Calculated properties

- baddeleyite-type hafnia, defect pair of a missing O atom and Nb substituting for Hf, charge +2, spin 1/2, on the O site with 3 Hf at a mean 2.08 Å, about C1 symmetry, nucleus: Hf with 6 O at 2.02 to 2.21 Å, 3.47 Å from the atom with the most spin: DD-PBE0 on HSE06 geometries atomic spin population (Voronoi partitioning) 0.109 electrons
- 4H-SiC (P63mc), interstitial Ir, 4H polytype, charge 0, spin 1/2, about C1 symmetry, nucleus: Ir with 3 C at 1.93 to 2.15 Å and 5 Si at 2.14 to 2.60 Å, part of the defect, 1.93 Å from the atom with the most spin: DD-PBE0 on HSE06 geometries atomic spin population (Voronoi partitioning) 0.245 electrons